First-principles data

compound  space group  case  method  remark  result
H interstitial in amorphous In-Ga-Sn-O (In:Ga:Sn = 4:1:1)  -  structure 5, 155 atoms per cell, E<sub>F</sub> = E<sub>C</sub>, μ = ½E(H<sub>2</sub>)  DD-PBE0  a learned potential made the glass; the activation energy is too high, to judge by measurements on In-Ga-Zn oxides  sum of the lowest formation energy and the long-range migration barrier, charge +1 0.12 eV
a Ge dangling bond (backed by three O) with added Cl near the interface of nitrided GeO2 on Ge(001)  -  5.1 Å into the amorphous GeO2 from interface 1  HISS  one site in one model; shallow levels aren't counted; a lower structure may be missing  equilibrium charge state for any Fermi level position in the Ge gap 0.00 e
β-Si<sub>3</sub>N<sub>4</sub>(0001) covered with NH<sub>2</sub> (6.0 nm⁻²) and NH (6.0 nm⁻²)  -  one impact of a neutral 50 eV Ar atom, normal impact, aimed 0.1 Å from the top Si atom, perpendicular distances of the path 0.52 Å to H 0.9 Å above the top and 0.98 Å to N level with the top, slab temperature 0 K, depth zero at the host's highest atom, positive into the slab, negative above  r²SCAN molecular dynamics  one trajectory, not a mean  ΔPE at 0.8 fs -0.01 eV; ΔPE at 5 fs 0.04 eV; ΔPE at 9.2 fs 0.75 eV; ΔPE at 13.4 fs 4.57 eV; ΔPE at 17.9 fs 8.24 eV; ΔPE at 23.2 fs 11.91 eV
HfZrO4  Pc  Zn on Hf's site, net spin 0 μB at charge 0 and 1 μB at charge -1  DD-r²SCAN  a lower electronic state was found; one charge is never the lowest (negative U); one vibration describes it poorly; such values missed their lab check  Huang-Rhys parameter for charge state 0, from the relaxed geometry of charge state -1 40; effective phonon frequency ħΩ for charge state 0 in the 0/-1 configuration coordinate diagram 71 meV; Huang-Rhys parameter for charge state -1, from the relaxed geometry of charge state 0 120; effective phonon frequency ħΩ for charge state -1 in the 0/-1 configuration coordinate diagram 33 meV